Simulation summary

With HSE06 hybrid DFT, we obtain for a gallium dangling bond back-bonded to three N atoms with an F atom added, near the interface of SiO2 on the polar faces of GaN (0.7 Å from the SiO2/Ga-face GaN(0001) interface (interface 1), on the GaN side) (remark: one site in one model; the site was built around H, so may be tight; a lower structure may be missing; not checked against measurements) a F binding energy (positive if bound) relative to interstitial F 4.9 Å into GaN, Fermi level at the GaN VBM of 3.51 eV.